Calculations on AsMnOZn (space group P4/nmm, #129) (spin spiral, turn angle 90°) with DFT (PBEsol) yield a net spin moment of 0.00 μB per atom.